{"formula": "InGaZnO4 (amorphous, low density, 5.53 g/cm³)", "case": "Zn atom (bonded to 4 O; 3.36 Å from the defect) at an O vacancy holding one H (charge -1; as H on metal; the missing O was bonded to 1 Ga and 2 Zn; nearest metals Zn at 1.2 Å, Zn at 1.8 Å, Ga at 1.9 Å, Zn at 3.3 Å and Ga at 3.8 Å)", "xc": "r²SCAN", "remark": "such values missed their lab check; a learned potential made the glass; it may ionize in a larger cell; metals trap two of the electrons, and in HSE06 such forms are almost never as stable as charge +1; the sign means little, as η is near 1", "nuclear quadrupole coupling constant C_Q of ⁶⁷Zn [MHz]": -16.7, "η (EFG)": 0.97}
{"formula": "a-InGaZnO (In:Ga:Zn = 1:3:2)", "case": "Zn atom (bonded to 4 O; 2.82 Å from the defect) at interstitial H (charge -1; as a hydroxyl; nearest metals Ga at 2.4 Å, Zn at 2.5 Å, In at 2.6 Å, Zn at 2.8 Å and Zn at 2.8 Å)", "xc": "r²SCAN", "remark": "such values missed their lab check; a learned potential made the glass; metals trap two of the electrons, and in HSE06 such forms are almost never as stable as charge +1", "nuclear quadrupole coupling constant C_Q of ⁶⁷Zn [MHz]": 36.5, "η (EFG)": 0.10}
{"formula": "a-GaZnO (Ga:Zn = 1:5)", "case": "Zn atom (bonded to 4 O at 1.92 to 2.05 Å) (the higher in coupling of 2 such), defect-free quenched configuration #6", "xc": "r²SCAN", "remark": "such values missed their lab check; a learned potential made the glass", "nuclear quadrupole coupling constant C_Q of ⁶⁷Zn [MHz]": 19.7, "η (EFG)": 0.17}
{"formula": "a-InGaZnO (In:Ga:Zn = 3:2:1)", "case": "Zn atom (bonded to 6 O at 2.08 to 2.47 Å), defect-free quenched configuration #5", "xc": "HSE06 on r2SCAN geometries", "remark": "such values missed their lab check; a learned potential made the glass", "nuclear quadrupole coupling constant C_Q of ⁶⁷Zn [MHz]": 20.2}